DFT results

Formula  Symmetry  System  Method  Remark  Result
Ba2Mn2Rh2As3P  C2  -  PBEsol  -  density of states within about 0.4 eV of the Fermi energy 0.689 states/eV per atom; enthalpy of mixing ΔH_mix from the I-4m2 end members BaMnRhP2 and BaMnRhAs2 9.589 meV per atom
Ta3WC3  #160  (11-20) surface, 6.1 Å film  r2SCAN  -  specific surface energy 3.37 J m-2
KLi2As  #166  (11-20) surface, 11.0 Å film  HSE06  -  computed band gap Eg 1.00 eV
Hf3RhCu2Al3  #157  Ru substituting for Rh, 1 in 6  HSE06  -  ΔE_sub 1.07 eV
MnAgZn  P4/nmm  neutral C interstitial, 24-atom cell, from the pure elements  PBEsol  doubtful: the cells may be in different spin or electronic states, so their differences needn't come from the stated change  formation energy 0.62 eV
Pd2NiAu3Sn6  #12  -  r2SCAN  -  minimum interatomic distance 2.615 Å
Sc2SbTe  #123  (110) surface, 5.8 Å film  r2SCAN+SOC  doubtful  workfunction 3.76 eV
Co2Pt  #62  (100) surface, 5.1 Å film  HSE06  doubtful: the cells may be in different spin or electronic states, so their differences needn't come from the stated change  workfunction 4.54 eV